bare (100) face of TiN, reaction AlMe3 → C3H8Al* + H* (by C-H scission, with the H going to the surface's N; AlMe3 = trimethylaluminium), 1.16 nm² cell, gas at 10 Pa / transition-state theory on optB88-vdW//r²SCAN+rVV10 (remark: r2SCAN+rVV10 missed its lab check on sticking probabilities; with estimated vibrations) / log10 of the first-order rate constant for reaction of the adsorbed species, in s⁻¹, at 250 °C -0.3
a-HfO2 with a surface OH coverage of 6.7 per nm², reaction O-[C3H9Si]* + Hf(NMe2)4 → O-Hf(NMe2)3* + [C3H9Si]NMe2 (Hf(NMe2)4 = tetrakis(dimethylamido)hafnium) at a full inhibitor layer of methoxytrimethylsilane (bound by SiMe3(OMe) + H* → SiC3H9* + CH4O; 2.5 per nm²), 1.19 nm² cell, gas at 10 Pa / transition-state theory on ωB97M-V//r²SCAN+rVV10 (remark: not checked against measurements; an unconfirmed saddle; one patch of a glass that a learned potential made; other bonds change too; with estimated vibrations) / log10 of the first-order rate constant for reaction of the adsorbed species, in s⁻¹, at 250 °C -9.8
a-Al2O3 with a surface OH coverage of 7.2 per nm², reaction O-[C3H9Si]* + MoO2Cl2 → O-MoOCl2(O[C3H9Si])* at a full inhibitor layer of (diethylamino)trimethylsilane (bound by SiMe3(NEt2) + H* → SiC3H9* + C4H11N; 2.7 per nm²), 1.11 nm² cell, gas at 10 Pa / transition-state theory on rev-vdW-DF2//r²SCAN+rVV10 (remark: not checked against measurements; one patch of a glass that a learned potential made; the slab has a lower form; with estimated vibrations) / log10 of the first-order rate constant for reaction of the adsorbed species, in s⁻¹, at 400 °C 3.1
bare ruthenium(0001), reaction Ru(PhEt)(Et-chd) → Ru(PhEt)* + Et-chd* (Ru(PhEt)(Et-chd) = (1-ethyl-1,4-cyclohexadiene)(ethylbenzene)ruthenium) at a full inhibitor layer of acetylacetone (enol) (bound by Hacac → C5H7O2* + ½ H2; 2.5 per nm²), 1.57 nm² cell, gas at 10 Pa / transition-state theory on optB88-vdW//r²SCAN+rVV10 (remark: not checked against measurements; from a constrained structure, not a true saddle; the inhibitors move aside, over an unknown barrier; with estimated vibrations) / log10 of the first-order rate constant for reaction of the adsorbed species, in s⁻¹, at 250 °C -23.7
bare molybdenum(110), reaction Mo(CO)6 → Mo(CO)6* (between the inhibitors) at a full inhibitor layer of pyridine (bound by pyridine → C5H4N* + ½ H2; 4.6 per nm²), less one molecule per cell,, 1.54 nm² cell, gas at 10 Pa / transition-state theory on optB88-vdW//r²SCAN+rVV10 (remark: not checked against measurements; from a constrained structure, not a true saddle; the top may be a constrained point on the way into the layer; with estimated vibrations) / log10 of the first-order rate constant for reaction of the adsorbed species, in s⁻¹, at 250 °C 8.3
methylated amorphous SiO2 (a model of SiOCH), with 2.8 Si-CH3 and 1.4 OH per nm², carrying the product of O-H* + Ru(cymene)(chd) → O-Ru(cymene)(chd·H)*, reaction Ru(cymene)(chd·H)* + H2 → RuH(cymene)(chd·H)* + H* (with that H on an atom that held the fragment), 1.45 nm² cell, gas at 10 Pa / transition-state theory on rev-vdW-DF2//r²SCAN+rVV10 (remark: not checked against measurements; a lower path may exist; one patch of a glass that a learned potential made; the slab may have a lower form; with estimated vibrations) / log10 of the first-order rate constant for reaction of the adsorbed species, in s⁻¹, at 250 °C 1.5
β-Si3N4(0001) with 6.0 OH and 6.0 NH per nm², reaction N-H* + Hf(NMe2)4 → N-Hf(NMe2)3* + HNMe2 (Hf(NMe2)4 = tetrakis(dimethylamido)hafnium) at a full inhibitor layer of (dimethylamino)trimethylsilane (bound by SiMe3(NMe2) + H* → SiC3H9* + C2H7N; 2.0 per nm²), 1.50 nm² cell, gas at 10 Pa / transition-state theory on HSE06-D3(BJ)//r²SCAN+rVV10 (remark: not checked against measurements; from a constrained structure, not a true saddle; the slab has a lower form; with estimated vibrations) / log10 of the first-order rate constant for reaction of the adsorbed species, in s⁻¹, at 250 °C -44.1
Cu2O(100) with 5.6×10¹⁴ cm⁻² bridging OH (copper native oxide model), reaction [C4H9S]* + Ru(tmm)(CO)3 → [C4H9S]Ru(tmm)(CO)2* + CO (Ru(tmm)(CO)3 = tricarbonyl(trimethylenemethane)ruthenium) at a full inhibitor layer of butanethiol (bound by BuSH + OH* → C4H9S* + H2O; 5.6 per nm²), less one molecule per cell,, 1.43 nm² cell, gas at 10 Pa / transition-state theory on HSE06-D3(BJ)//r²SCAN+rVV10 (remark: not checked against measurements; from a constrained structure, not a true saddle; with estimated vibrations) / log10 of the first-order rate constant for reaction of the adsorbed species, in s⁻¹, at 250 °C -30.4
hydroxylated monoclinic ZrO2(-111), with 4.5 bridging OH per nm², reaction O-H* + Ru(tmm)(CO)3 → O-Ru(CO)3(tmm·H)* (Ru(tmm)(CO)3 = tricarbonyl(trimethylenemethane)ruthenium) at a full inhibitor layer of aniline (bound by aniline + OH* → C6H6N* + H2O; 2.3 per nm²), 1.33 nm² cell, gas at 10 Pa / transition-state theory on HSE06-D3(BJ)//r²SCAN+rVV10 (remark: not checked against measurements; from a constrained structure, not a true saddle; the true top may be higher; with estimated vibrations) / log10 of the first-order rate constant for reaction of the adsorbed species, in s⁻¹, at 250 °C -4.7
a-TiO2 with a surface OH coverage of 4.1 per nm², reaction O-H* + RuCpEt(CO)2 → O-RuEt(CO)2* + CpH (RuCpEt(CO)2 = dicarbonyl(cyclopentadienyl)(ethyl)ruthenium), 1.46 nm² cell, gas at 10 Pa / transition-state theory on optB88-vdW//r²SCAN+rVV10 (remark: r2SCAN+rVV10 missed its lab check on sticking probabilities; a higher saddle may lie on the way; one patch of a glass that a learned potential made; with estimated vibrations) / log10 of the first-order rate constant for reaction of the adsorbed species, in s⁻¹, at 250 °C 1.6
Si(100)-(2×1), with one H on each dimer atom, reaction SiH2I2 → SiH2I* + I* (opening one of the surface's Si-Si bonds), 1.18 nm² cell, gas at 10 Pa / transition-state theory on HSE06-D3(BJ)//r²SCAN+rVV10 (remark: r2SCAN+rVV10 missed its lab check on sticking probabilities; with estimated vibrations) / log10 of the first-order rate constant for reaction of the adsorbed species, in s⁻¹, at 250 °C -4.3
wurtzite CoO(0001) with 5.7 bridging OH per nm² (a model of cobalt's native oxide), reaction HfCl4 → HfCl3* + Cl* at a full inhibitor layer of butanethiol (bound by BuSH + OH* → C4H9S* + H2O; 5.7 per nm²), 1.40 nm² cell, gas at 10 Pa / transition-state theory on HSE06-D3(BJ)//r²SCAN+rVV10 (remark: not checked against measurements; a structure isn't fully relaxed; from a constrained structure, not a true saddle; with estimated vibrations) / log10 of the first-order rate constant for reaction of the adsorbed species, in s⁻¹, at 250 °C -17.6